Computed values

Within GGA-PBEsol, GeSi₇ (Pmm2) (+3% [100]/[010] shear strain) (remark: doubtful: the gap is so narrow that the bands may be inverted) is found to have a directionally averaged hole effective mass (harmonic mean) of 0.199 m_e. GeIn₃SbS₇ (P3m1) was studied in optB86b-vdW (remark: doubtful: the gap is so narrow that the bands may be inverted), where its directionally averaged hole effective mass (harmonic mean) equals 0.565 m_e.